InF3 surface with (01-12) orientation, reaction InI* + F* + HI(g) → InI2* + HF(g) at a top In atom (originally bonded to 6 F), simulation cell with a 1.17 nm² cross-section parallel to the surface
functional: r2SCAN+rVV10
remark: not checked against measurements; a state may be metastable
reaction energy of the ligand's uptake: 0.02 eV

bare monoclinic HfO2(001), surface O atom (bonded to 2 Hf, and to Al of the adsorbate; 0.1 Å above the adsorbate-free surface's top heavy atom; O-Hf 1.98 to 2.45 Å, O-adsorbate Al 1.78 Å) beside reacted AlMe3 (split into C2H6Al (on Hf and O) and CH3 (on Hf)), coverage 0.95 per nm²
functional: HSE06 ΔSCF on r2SCAN+rVV10 geometries
remark: its lab check passed, but had no case like this; the surface is metastable, as it has a lower form; other products may be lower
binding energy Eb of the oxygen 1s level with respect to the vacuum level of the surface without adsorbates (calibrated to one measured line): 535.61 eV
O 1s chemical shift referenced to the substrate's own O 1s line: -0.44 eV

Bi substituting for Pb at the 180° domain wall on (100) in tetragonal PbTiO3, epitaxially strained to SrTiO3 (a and b fixed), charge state q = +1, defect at fractional coordinates (0, 0, 0) of the non-polar parent cell, one defect per 65 Å² of wall, planar wall motion
functional: r2SCAN+rVV10
remark: not checked against measurements
domain-wall motion barrier without the defect, for the same wall area: 0.317 eV

Au on W's site in free-standing monolayer 2H-WSe2
functional: r2SCAN+rVV10 + SOC
remark: such values missed their lab check
acceptor level (0/-1) above Ev: 0.90 eV
acceptor level (0/-1) below Ec: 0.51 eV
absolute (0/-1) transition level (vacuum level = 0): -4.19 eV
double acceptor level (-1/-2) above Ev: 1.81 eV
double acceptor level (-1/-2) below Ec: -0.40 eV
absolute (-1/-2) transition level (vacuum level = 0): -3.28 eV

Er-doped antipolar orthorhombic Pbca HfO2 with 12.5% Er on the cation sites and 3.12% charge-compensating O vacancies on the O sites, relaxed lattice parameters and positions (zero stress), one Hf28Er4O62 SQS, no configurational averaging
functional: DFT (r2SCAN)
remark: not checked against measurements
relative energy (polar Pca2_1 phase = 0): -3.3 meV per formula unit

adlayer of dmpd on Ru(0001), 1.59 nm² cell, dmpd: 2,4-dimethylpentadienyl
functional: rev-vdW-DF2
remark: not checked against measurements
ΔEf per adsorbate at 0.6 nm^-2 vs. CH4(g) and H2(g), mean: 3.91 eV
ΔEf per adsorbate at 1.3 nm^-2 vs. CH4(g) and H2(g), mean: 4.10 eV
ΔEf per adsorbate at 1.9 nm^-2 vs. CH4(g) and H2(g), mean: 4.20 eV
ΔEf per adsorbate at 2.5 nm^-2 vs. CH4(g) and H2(g), mean: 4.62 eV
ΔEf per adsorbate at 3.8 nm^-2 vs. CH4(g) and H2(g), mean: 5.72 eV

C6* (ring) → C6* (chain) on Rh(211), chain-C6: a chain of bare carbon atoms, ring-C6: a ring of bare carbon atoms
functional: harmonic transition-state theory on rev-vdW-DF2
remark: this method missed its lab check on barriers
200 °C forward rate constant, log10(k/s⁻¹): 6.2
300 °C forward rate constant, log10(k/s⁻¹): 7.5
400 °C forward rate constant, log10(k/s⁻¹): 8.4
log₁₀ of the backward rate constant kb (s⁻¹) at 300 °C: -5.5

splitting of adsorbed SiO into oxygen and silicon adatoms on the IrSi(011) face terminated by its silicon layer (axes chosen so that b < a < c)
functional: rev-vdW-DF2
remark: this method missed its lab check
activation energy from the adsorbed reactant: 1.62 eV
ETS − E(gas-phase reactant): -1.60 eV

the reaction Al(N(CH3)2)3* + ScBr3* → Al(N(CH3)2)3Br* + ScBr2* on Al/Sc-terminated Al3Sc(111)
functional: harmonic transition-state theory on r2SCAN+rVV10//rev-vdW-DF2
remark: the same calculation in rev-vdW-DF2 missed its lab check on barriers
log10 k_fwd (s⁻¹ per site, unit coverages) at 200 °C: -1.9
log10 k_fwd (s⁻¹ per site, unit coverages) at 300 °C: 0.5
log10 k_fwd (s⁻¹ per site, unit coverages) at 400 °C: 2.3
log10 of the reverse rate coefficient in s⁻¹ per surface site at 300 °C, for unit coverages of the reacting species: 10.6

bcc Fe (Im-3m), Si on Fe's site
functional: RPBE
remark: this method missed its lab check
principal value of the isotropic elastic dipole tensor, P (positive = expansive): 1.7 eV

aqueous [Ru(C2H5O7P2)(H2O)4] complex, octahedral, doublet, ligand bound by 2 phosphoryl O, protonated at alcohol O and phosphoryl O; ligand, in any protonation state: 1-hydroxyethane-1,1-diphosphonate
functional: B3LYP-D4/C-PCM with no outer waters
largest harmonic wavenumber: 3793 cm⁻¹

Ge-Si bond breaking by F⁻(aq) in SiGe modeled as a GeH(GeH3)(SiH3)-SiH3 cluster, with 3 extra water molecules treated explicitly, 1 mol L⁻¹ etchant, direct pathway involving no adduct
functional: B3LYP-D4/C-PCM
remark: this method missed its lab check; ωB97M-V's barriers for Ge and SiGe are far above those from measured etch rates
increase in Gibbs energy at 25 °C across the pair of points setting the barrier in ωB97M-V: 186.3 kJ/mol

wurtzite beryllia (P63mc), vacancy–vacancy complex (VO–VO), minimum-energy configuration at every charge state
functional: DFT (r2SCAN)
remark: not checked against measurements
donor level (+1/0) above Ev: 3.41 eV
∂(ε(+1/0) − E_VBM)/∂P: -21 meV/GPa
pressure coefficient of EC − ε(+1/0): 70 meV/GPa

dissociative electron attachment to gas-phase AlCl3(OH2) yielding Cl⁻ and AlCl2(OH2)
functional: PBE0-D3(BJ)//ωB97X-D3(BJ)
remark: not checked against measurements
thermodynamic threshold energy at 0 K: 1.58 eV

InGaZnO4 in a low-density amorphous state at 5.53 g/cm³, H atom (of a hydroxyl; nearest O at 0.976 and 2.13 Å; its O has Ga at 1.95 Å (which has 4 O), Ga at 2.17 Å (5 O), Zn at 2.20 Å (5 O)) at interstitial H (charge +1; as a hydroxyl; nearest metals Ga at 2.4 Å, Ga at 2.6 Å, Zn at 2.6 Å, Zn at 2.9 Å and Ga at 3.0 Å)
functional: DFT (r2SCAN)
remark: such values missed their lab check, which had only other elements; a learned potential made the glass
²H C_Q: 0.268 MHz
quadrupole asymmetry parameter η: 0.04

bixbyite In2O3 (Ia-3), Zn on In's site next to a vacancy of In, charge -1, spin 1/2, on the In site with 6 O at a mean 2.18 Å and the In site with 6 O at a mean 2.19 Å, about C1 symmetry, nucleus: Zn with 5 O at 2.04 to 2.17 Å, part of the defect, 2.73 Å from the atom with the most spin
functional: r2SCAN on HSE06 geometries
remark: the isotropic part lacks core polarization
isotropic hyperfine coupling constant of ⁶⁷Zn: -2.49 MHz
⁶⁷Zn dipolar hyperfine coupling T (A∥ = a_iso + 2T): 0.37 MHz

ZrO2:(La,Ta) in the polar Pca2₁ phase, on 6.25% and 6.25% of cation sites respectively, (001) film, 0% biaxial strain, one Zr28La2Ta2O64 SQS
functional: r2SCAN+rVV10
average AIM (Bader) charge of La: 2.15 e
average AIM (Bader) charge of Zr: 2.69 e
average AIM (Bader) charge of Ta: 3.03 e
average AIM (Bader) charge of O: -1.34 e

abstraction reaction MoI4 + H → MoI3 + HI in the gas phase
functional: PBE0-D3(BJ)//ωB97X-D3(BJ)
remark: the same calculation in ωB97M-V missed its lab check on activation energies; a lower saddle may exist
ΔH‡(298 K) from separated reactants on the quartet surface: -61.1 kJ/mol

unsupported 6-cation-layer (001) slab cleaved from ferroelectric o-ZrO2 (Pca21), polar axis c, with 1 × (3 O replaced by 2 N) on each face per 27 Å² cell, faces named by its polarization as cut
functional: r2SCAN+rVV10
remark: not checked against measurements; the film left that phase as it relaxed, and what it became depends on the search
interplanar spacing of cation planes 1 and 2, indexed from the surface the polarization points toward: 2.531 angstrom
interplanar spacing of cation planes 2 and 3, indexed from the surface the polarization points toward: 2.316 angstrom
interplanar spacing of cation planes 3 and 4, indexed from the surface the polarization points toward: 2.853 angstrom
interplanar spacing of cation planes 4 and 5, indexed from the surface the polarization points toward: 2.229 angstrom
interplanar spacing of cation planes 5 and 6, indexed from the surface the polarization points toward: 2.613 angstrom

amorphous Al2O3 with 7.2 OH nm⁻² after the reaction O-H* + MoOCl4 → O-MoOCl3* + HCl, reaction MoOCl3* + H2 → MoHOCl2* + HCl, surface cell area 1.11 nm², p = 10 Pa
functional: transition-state theory on rev-vdW-DF2//r2SCAN+rVV10
remark: not checked against measurements; one patch of a glass that a learned potential made; the slab has a lower form
log₁₀ of the net reaction rate per surface site (s⁻¹) at 150 °C, side reactions ignored: -8.9
log₁₀ of the net reaction rate per surface site (s⁻¹) at 250 °C, side reactions ignored: -6.8
log₁₀ of the net reaction rate per surface site (s⁻¹) at 350 °C, side reactions ignored: -5.3
log₁₀ of the net reaction rate per surface site (s⁻¹) at 450 °C, side reactions ignored: -4.2

CN(ads) layer on hex-MoSi2(10-11) (Si-term.), 1.07 nm² of surface per periodic cell
functional: optB88-vdW//rev-vdW-DF2
remark: not checked against measurements; the surface itself rearranges; at best metastable in rev-vdW-DF2; may be far too high, as forms that rebuild the surface were set aside
integral formation energy per adsorbate at 13.1 nm⁻² coverage, vs. CH4(g), NH3(g) and H2(g): 2.49 eV
integral formation energy per adsorbate at 15.0 nm⁻² coverage, vs. CH4(g), NH3(g) and H2(g): 2.90 eV

NiSi2/AlN/NiSi2 stack in short circuit ((0001)-oriented wurtzite film, Ni-terminated (001) electrodes), 8 cation planes thick, fluorite-type NiSi2 strained to fit the film, abrupt single-domain model, at the interface that the polarization points away from
functional: r2SCAN+rVV10
remark: not checked against measurements; an electrode reconstructed
Al(film)–Ni(electrode) contacts per unit interface area: 5.3 per nm²
minimum distance between Al in the film and Ni in the electrode: 2.77 angstrom
mean separation of film Al and electrode Ni atoms in contact across the interface: 2.81 angstrom

electron-induced loss of a singly charged fluorine cation from gas-phase SnFI2 leaving neutral SnI2 and 2 free electrons
functional: CCSD(T)//ωB97X-D3(BJ)
remark: not checked against measurements
thermodynamic threshold energy at 0 K: 20.49 eV

ring species cyclo[CH2CH2CH2CH2CH2CH2CH2CH2] adsorbed on Si-terminated PtSi(011), axes ordered b < a < c
functional: rev-vdW-DF2
remark: this method missed its lab check on binding energies
harmonic ΔG_ads at 200 °C, 10 Pa: 0.64 eV
harmonic ΔG_ads at 300 °C, 10 Pa: 0.88 eV
harmonic ΔG_ads at 400 °C, 10 Pa: 1.13 eV

Mo(110)/a-Al2O3/Mo(110) stack with 6.2 extra O atoms per nm², model's 3 O atoms bonded to two Al and one Mo in the amorphous Al2O3 in a stack
functional: PBEsol on r2SCAN geometries
remark: atoms' shifts narrowly missed their lab check; one small model of the interface; the stack has a lower, rebuilt form; the shift's zero is unsure by a few tenths of an eV
mean O 1s binding energy shift in the initial-state approximation, relative to the average binding energy in amorphous Al2O3 at 3–5.5 Å from the metal: -0.08 eV
lowest O 1s binding energy shift in the initial-state approximation, relative to the average binding energy in amorphous Al2O3 at 3–5.5 Å from the metal: -0.29 eV
maximum initial-state O 1s binding energy minus the mean value in the amorphous Al2O3 layer 3–5.5 Å from the metal: 0.12 eV

gaseous MoMeF2⁻, quintet, anion of: difluoro(methyl)molybdenum
functional: ωB97X-D3(BJ)
zero-point energy correction: 1.002 eV
lowest harmonic frequency: 45 cm⁻¹
largest harmonic wavenumber: 3067 cm⁻¹

amorphous In-Ga-Zn oxide (In:Ga:Zn = 1:3:2), O atom (bonded to 2 In, 1 Ga and 1 Zn; 3.68 Å from the defect) at interstitial H (charge +1; as a hydroxyl; nearest metals Zn at 2.5 Å, In at 2.5 Å, Ga at 2.5 Å, Zn at 2.6 Å and In at 2.7 Å)
functional: HSE06 on r2SCAN geometries
remark: such values missed their lab check; a learned potential made the glass
¹⁷O QCC (C_Q): -3.03 MHz

porous organosilicate glass (SiCOH) with two methyl groups to three Si (modelled as Si27C18O45H54), reaction Si-O + HCl → Si-Cl + H-O of one molecule with one Si-O bond, at one 1.64 Å bond picked for a low transition state, with the attacked Si bonded to 3 O and 1 C, and the leaving O to 2 Si at an angle of 133° to the bond
functional: transition-state theory on r2SCAN+rVV10
remark: not checked against measurements; the glass is a bond-switching model; may be several orders of magnitude too high; rough, as the saddle's unstable mode wasn't resolved; a higher saddle may lie on the way; no tunnelling or back reaction
log₁₀ k (k in s⁻¹, from the reactant complex, 25 °C): -10.9
lg r at 25 °C (reaction frequency r per bond in s⁻¹, gas uptake equilibrated at 1 bar): -11.4

regular Si-O bond near the interface of HfO2/SiO2 on Si(001), 1.7 Å into the amorphous SiO2 from interface 1, the upper (001) face of Si against SiO2, total charge 0, reaction: among the atoms of Si-O + H2, a step that breaks Hf-H and H-H and forms O-H and Si-H
functional: hybrid DFT (HSE06)
remark: one path at one site in one model; a more direct path may be much lower; not checked against measurements
barrier for the forward reaction: 2.93 eV
reverse barrier: 0.98 eV

Hf(OiPr)4 adsorbed on amorphous Si3N4 with 4.3 NH2 and 4.3 NH per nm², coverage 0.43 per nm², intact
functional: r2SCAN+rVV10
remark: partly dissociated, with a bond stretched by over 18%; one small patch, and a learned potential made the glass; the surface is metastable, as it has a lower form; a bond of the surface opens
minimum Hf-N distance between adsorbate Hf and surface N: 2.28 angstrom
minimum O-Si distance between adsorbate O and surface Si: 1.70 angstrom
largest change in hafnium-oxygen bond length on adsorption: 0.374 angstrom
largest change in carbon-oxygen bond length on adsorption: 0.068 angstrom

quartz (silicon dioxide) (P3221), K–C complex (K_i–C_Si), charge +1, C1 symmetry, local vibrational mode: the 3rd highest of 4, in a phonon gap
functional: PBEsol at r2SCAN's lattice
remark: its lab check passed, but had no case like this; may depend on the cell's size and k-points
harmonic vibrational frequency: 908 cm⁻¹

H-terminated 4H-SiC(0001) (one H per surface Si atom), reaction Si-H* + MoO2Cl2 → Si-Cl* + MoHO2Cl, cell footprint 0.98 nm²
functional: HSE06-D3(BJ)//r2SCAN+rVV10
remark: r2SCAN+rVV10 missed its lab check on barriers; on the hexagonally stacked one of this polytype's two terraces
activation barrier from the adsorbed state: 1.48 eV
transition-state energy relative to the separated reactants: 0.99 eV